Calculated properties

r2SCAN+rVV10 and r2SCAN run on LiI (space group P63mc) finished: average longitudinal optical (LO) phonon energy = 42 meV
r²SCAN run on ZnScRhO4 (space group Imma) finished: average longitudinal optical (LO) phonon energy = 61 meV
r²SCAN run on SrBi2O6 (space group P6_3/mcm) finished: average longitudinal optical (LO) phonon energy = 51 meV
r²SCAN run on Cu3VTe3S (space group R3m) finished: average longitudinal optical (LO) phonon energy = 19 meV
r2SCAN+rVV10 and r2SCAN run on Ba3Si2As4 (space group C2/c) finished: average longitudinal optical (LO) phonon energy = 18 meV
r2SCAN+rVV10 and r2SCAN run on CaAg2Te2 (space group P-3m1) finished: average longitudinal optical (LO) phonon energy = 21 meV
r²SCAN run on MgCdZn2S4 (space group I-42m) finished: average longitudinal optical (LO) phonon energy = 42 meV
r²SCAN run on Sn2IF3 (space group C222_1) finished: average longitudinal optical (LO) phonon energy = 26 meV